Simulation summary

* fcc Au symmetric tilt Σ5 (310)/[001] GB with Sn solute, Γ = 1/0.54 atoms/nm²: DFT-PBEsol (remark: the same calculation in r2SCAN missed its lab check) E_seg at the most favorable segregation site, relative to a substitutional site in bulk Au (negative if bound) -0.65 eV